| Formula | Space group | Theory | Remark | Formation enthalpy [eV atom⁻¹] |
|---|---|---|---|---|
| MnAg₃S₄ | #121 | GGA-PBEsol | - | -0.19 |
| ordered In₀.₅Al₀.₅P₀.₅Sb₀.₅ | #156 | PET-MAD-S 1.6 (machine-learned potential) | - | -0.33 |
| Ir₄P₅N₃ | #1 | GGA-PBEsol | - | -0.28 |
| Ga2AlInAs2Sb2 | C2/m | OFR2 | doubtful: it includes the strain energy of another functional's geometry | -0.09 |